Crystal & System & Method & Remark & Result \\
\hline
the gas-phase dissociative electron attachment e⁻ + 1,3,5-C6H3F3 → C6H2F3 (SMILES Fc1[c]c(F)cc(F)c1) + H⁻ & parent molecule: 1,3,5-trifluorobenzene & r2SCAN-D4//ωB97X-D3(BJ) & not checked against measurements & 0 K thermochemical limit for the reaction 4.17 eV \\
H/Si(001)-(2×1), H-covered everywhere but the reaction site & reaction SiH3CH3(g) → SiH3* + CH3* (dissociative adsorption; SiH3 goes to the Ge atom and CH3 to the Si atom) at the two atoms of one dimer (bare Si and bare Ge), 2.36 nm² supercell & transition-state theory on rev-vdW-DF2//r2SCAN+rVV10 & r2SCAN+rVV10 missed its lab check on barriers & log10 k (s⁻¹) for barrier crossing from the adsorbed state, 800 °C 5.6; log10 k (s⁻¹) for barrier crossing from the adsorbed state, 1000 °C 6.6 \\
MoO₂(CH₃)Cl* dissociation into MoO₂Cl* and CH₃* on Mo(111) & - & harmonic transition-state theory on rev-vdW-DF2 & this method missed its lab check on barriers & base-10 logarithm of the forward reaction rate constant in s⁻¹ at 200 °C 12.5; base-10 logarithm of the forward reaction rate constant in s⁻¹ at 300 °C 12.6; base-10 logarithm of the forward reaction rate constant in s⁻¹ at 400 °C 12.6; log10 of the reverse reaction rate per site in s⁻¹ at unit coverages and 300 °C 9.5 \\
tetragonal HfO₂ (P42/nmc) with Zr on 75% of cation sites in a layer-by-layer filling of adjacent cation planes normal to the polar phase's b axis & Zr₂₄Hf₈O₆₄ cell at its equilibrium lattice parameters & HSE06 & - & shortest lattice parameter of the pseudocubic cell 5.070 angstrom; intermediate pseudocubic lattice constant 5.070 angstrom; length of the longest pseudocubic cell edge 5.197 angstrom \\